DFT results

| Formula | System | Theory | Remark | Shortest bond from adsorbate C to surface Hf [Å] | Shortest bond from adsorbate C to surface O [Å] | Shortest hydrogen bond (O-H···F, from the surface's H to the acceptor) [Å] | Largest change in C-C bond length on adsorption [Å] | Largest change in C-F bond length on adsorption [Å] |
|---|---|---|---|---|---|---|---|---|
| hexafluorobutadiene adsorbed on hydroxylated monoclinic HfO2(001), with 7.6 bridging OH per nm² | adsorbed as the whole molecule, 0.95 per square nanometre | r2SCAN+rVV10 | at best metastable, as a reacted form is lower in r2SCAN+rVV10 | 2.43 | 1.36 | 1.93 | 0.189 | 0.078 |